Simulation summary

Crystal & Symmetry & System & Theory & Remark & Result \\
\hline
wurtzite CdSe (P63mc) with an Cl-for-Se substitution level of 1.39%, 2.4×10²⁰ per cm³ & - & periodic impurity array (q = 0), undoped r2SCAN+rVV10 latt. params., w/o SOC & DFT-r2SCAN & the same calculation in HSE06 missed its lab check & optical effective mass along c (undoped host with as many electrons in rigid bands) 0.243 m_e; optical effective mass perpendicular to c (undoped host with as many electrons in rigid bands) 0.270 m_e \\
CdI2-type HfS₂ & - & interstitial W & DFT-HSE06 & - & distance from the W atom to its nearest neighbour, S (charge 0) 2.49 Å \\
reaction SiH₃CH₃* → CH₃* + SiH₃* on Si-terminated C54-TiSi₂(111) precovered with 8.8 Br per nm² & - & slab area 1.36 × 10⁻¹⁴ cm² per cell & RPBE//rev-vdW-DF2 & the layer has a lower arrangement that the search missed; the surface itself rearranges; the search may have missed a lower arrangement of the layer; may include a further rebuilding of the surface; the layer is metastable; only an estimate, as no saddle converged; it binds differently on the clean surface & energy of the transition state less that on the clean surface, both relative to the gas 2.33 eV \\
amorphous 1:2:1 indium-gallium-zinc oxide & - & O atom (neighbours Ga at 1.86 Å (which has 4 O), Ga at 1.93 Å (4 O), Ga at 2.14 Å (5 O), Zn at 2.24 Å (6 O)), melt-quench model no. 7, without defects, 1 eV smearing, energy calibration from the experimental ZnO peak position & LAK with a full core hole on r²SCAN geometries & not checked against measurements; a learned potential made the glass & peak cross-section of the O K-edge absorption (1st of 2 peaks) 1.37 Mb; peak cross-section of the O K-edge absorption (2nd of 2 peaks) 0.88 Mb \\
the reaction HCOOH* → HCO* + OH* on Ru(0001) precovered with 2.0 CH2CHCHCH2 per nm² & - & 1.02 nm² cell & RPBE//rev-vdW-DF2 & - & activation barrier from the adsorbed reactant 0.56 eV; energy of the transition state less that on the clean surface, both relative to the gas 0.13 eV \\
trigonal CTa₂ & P-3m1 & Fe at the C position, Δμ_i ≤ 0 and vacancy E_f ≥ 0 as the only bounds on the rich limits, no limits from other compounds & RPBE on r²SCAN geometries & not checked against measurements & solution energy (Ta-rich, Fe from bulk Fe) 4.40 eV; solution energy (C-rich, Fe from bulk Fe) 6.38 eV \\
SiO₂(101) (α-cristobalite, OSiMe3: 2.4 nm⁻², OH: 2.4 nm⁻²) & - & O atom (in a molecule with no bond to the surface; bonded to C and Si; one of 3 alike) of intact adsorbed Si(nPr)(OMe)3, adsorption density 0.61 nm⁻² & r²SCAN on r²SCAN+rVV10 geometries & one of several forms of this termination & Bader charge of O (ground state) -1.39 e; Bader charge of O (with the core hole, counting its charge) -0.79 e; adsorbate's gain of Bader electrons with the core hole (which overstates the charge transfer) 0.07; range of the initial-state O 1s shifts over the like atoms (highest less lowest) 0.43 eV \\
amorphous 2:3:1 indium-gallium-zinc oxide & - & random O atom, defects: none & r²SCAN with a full core hole & such values missed their lab check; a learned potential made the glass & centroid of the O K-edge absorption (over 528 to 548 eV, with 1 eV broadening, calibrated to ZnO's measured peak, mean over the 3 sites where it's bonded to 2 Ga and 2 Zn) 538.88 eV; centroid of the O K-edge absorption (over 528 to 548 eV, with 1 eV broadening, calibrated to ZnO's measured peak, mean over the 4 sites where it's bonded to 3 Ga) 538.81 eV; centroid of the O K-edge absorption (over 528 to 548 eV, with 1 eV broadening, calibrated to ZnO's measured peak, mean over the 9 sites where it's bonded to 2 In and 1 Ga) 538.51 eV; centroid of the O K-edge absorption (over 528 to 548 eV, with 1 eV broadening, calibrated to ZnO's measured peak, mean over the 3 sites where it's bonded to 2 In and 2 Ga) 538.63 eV; centroid of the O K-edge absorption (over 528 to 548 eV, with 1 eV broadening, calibrated to ZnO's measured peak, mean over the 6 sites where it's bonded to 2 In, 1 Ga and 1 Zn) 538.42 eV; centroid of the O K-edge absorption (over 528 to 548 eV, with 1 eV broadening, calibrated to ZnO's measured peak, mean over the 13 sites where it's bonded to 1 In and 2 Ga) 538.59 eV \\
amorphous In-Zn mixed oxide with a molar In-to-Zn ratio of 5:1 & - & In atom (bonded to 5 O; to 6 O without the defect; 2.44 Å from the defect) at an O vacancy (charge 0; the missing O was bonded to 3 In; nearest metals In at 2.3 Å, In at 2.3 Å, In at 2.4 Å, In at 2.8 Å and In at 3.2 Å) & LAK on r²SCAN geometries & such values missed their lab check, which had only other elements; a learned potential made the glass & quadrupole coupling C_Q of ¹¹⁵In 233 MHz \\
hydroxylated m-ZrO₂(-111) at a bridging OH coverage of 4.5 nm⁻² & - & C atom (bonded to H, C and 2 Co) of intact adsorbed dicobalt hexacarbonyl tert-butylacetylene, adsorption density 0.75 nm⁻² & r²SCAN+rVV10 & at best metastable, as a reacted form is lower & bond length C-H 1.08 Å; bond length C-C 1.34 Å; shortest bond length C-Co 1.94 Å; longest bond length C-Co 1.96 Å; height above the adsorbate-free surface's top heavy atom 1.8 Å \\
Bi at the coincidence interface of Mo(110) with bcc Ta(110) & - & one solute atom per 0.63 nm², matched at 9:8 surface cells, rotated by 19.5°, Ta strained by 1.1% and 1.1% & DFT-r2SCAN & this method missed its lab check; an idealized interface, with no sites tried inside the Ta; an atom of the conductor has entered the other material & Rice-Wang change in the work of separation per solute atom (negative if embrittling) (solute on the Ta fracture surface) -4.88 eV; change in the work of separation per area (solute on the Ta fracture surface) -1.24 J/m² \\
amorphous Ta₂O₅ with 4.7 OH groups/nm² & - & surface Ta atom (bonded to 5 O, and to O of the adsorbate; 1.9 Å below the adsorbate-free surface's top heavy atom) beside intact adsorbed EtOH, adsorption density 0.79 nm⁻² & r²SCAN ΔSCF on r²SCAN+rVV10 geometries & its lab check passed, but had no case like this; one small patch, and a learned potential made the glass; the surface is metastable, as it has a lower form; less sure for a transition metal in a compound & core-level Ta 4f7/2 binding-energy shift (relative to the substrate's own line) 0.36 eV; initial-state part of the Ta 4f7/2 shift (relative to the substrate's own line) 0.20 eV; final-state (screening) part of the Ta 4f7/2 shift (relative to the substrate's own line) 0.16 eV \\